DFT results

compound & space group & case & functional & remark & result \\
\hline
Mn$_2$Co$_3$Al & Cmmm & (100) facet, 7.9-Å-thick slab & DFT-LDA & - & E$_{vac}$ − E$_F$ 4.85 eV \\
Sc$_2$Ag$_3$Ga$_2$ & Cmmm & - & r2SCAN meta-GGA & - & enthalpy of formation -0.36 eV/atom \\
CoIr$_2$Cu$_3$Al$_3$ & Fmm2 & - & r2SCAN meta-GGA & - & mass density 10.45 g/cm3; average nearest-neighbor distance 2.479 Å; a-axis lattice constant 4.166 Å; cell length b 12.51 Å; c lattice constant 8.716 Å; average distance d$_{avg}$ from Co to the 8 nearest atoms 2.518 Å \\
MgLaPt & P31m & neutral N$_{\mathrm{i}}$ defect, 27-atom supercell, elemental reference states & r2SCAN+SOC & doubtful: it includes the strain energy of another functional's geometry & formation enthalpy -1.22 eV \\
Nb$_3$Te$_2$ & Fmmm & - & rev-vdW-DF2 & - & average DOS within approximately ±0.4 eV of the Fermi level 0.559 states/eV per atom \\
monoclinic ZrO$_2$ & P2$_1$/c & Sr$_{\mathrm{Zr}}$ defect, 1 of 8 replaced & GGA-PBEsol & - & net spin magnetization integrated over the cell 2 μ_B; maximum local spin moment 0.413 μ_B \\
TlMnAlF$_6$ & P312 & neutral He$_{\mathrm{i}}$ defect, 27-atom supercell & PBEsol+DMFT & - & largest paramagnetic-state d-shell local moment at long times 4.920 μ_B; largest equal-time local magnetic moment of any d shell 4.928 μ_B \\
YMnPt$_6$ & P4/mmm & neutral Va$_{\mathrm{Mn}}$ defect, 32-atom supercell & GGA-PBEsol & - & average DOS within approximately ±0.4 eV of the Fermi level 0.795 states/eV per atom; spin polarisation near the Fermi level 12.54 %; net spin magnetization integrated over the cell 12.16 μ_B; maximum local spin moment 3.841 μ_B \\